First-principles data

| formula | symmetry | method | result |
|---|---|---|---|
| GaInSe$_3$ | P6$_1$, No. 169 | r2SCANh | magnetic moment 0.00 μB per atom |
| La$_2$SrTe$_3$ | P-3m1, No. 164 | r2SCAN+rVV10 | theoretical band gap 0.00 eV |
| Ba$_4$Nb$_2$O$_9$ | P321, No. 150 | HSE06 | volume 17.2 Å³ per atom |
| AgF$_6$Rb$_2$Sc | Fm-3m, No. 225 | HSE06 | theoretical band gap 5.22 eV |